Q: What does TASK give for N on Si's site with added H near the interface of nitrided SiO2 on 4H-SiC(11-20) (d = 2.3 Å into 4H-SiC from interface 1) (remark: one site in one model; a metastable level in HSE06; the same calculation in HSE06 missed its lab check)?
A: The transition level above valence band of 4H-SiC (-1/-2) is 2.55 eV.